First-principles data

| Crystal | Symmetry | Method | Result |
|---|---|---|---|
| AsGaSc2N4 | Pm | MACE-MPA-0 (machine-learned potential) | volume per atom 13.6 Å³/atom |
| Ta3Si5 | Pmmm | PBEsol | DOS within ~0.2 eV of E_F 0.357 states/eV per atom |
| gallium indium antimonide (GaIn3Sb4) | Amm2 | PBEsol | Debye temperature from elastic wave velocities 201.7 K |
| AuAlGa intermetallic | F-43m | PBEsol | DOS within ~0.2 eV of E_F 0.292 states/eV per atom; avg. Fermi velocity v_F 11.53 10⁵ m/s; G_VRH 28.46 GPa; Hill-averaged Young's modulus 78.32 GPa; elastic constant C11 128.4 GPa; elastic constant C12 93.60 GPa |